DFT results

According to r2SCAN, HfMoSi (Pnma) has a median-to-maximum ratio of the plasma frequencies along the three principal axes of 0.96, an integrated solar absorptance A_sol of an optically flat surface of 45 %, a T_vis (daylight, 200 nm thick film) of 0.00 %, a Q_LSP (−ε′/ε″) at 555 nm of 0.00, a 555 nm reflectivity of 53 % and a difference in reflectivity between polarization directions at a wavelength of 555 nm of 2 points.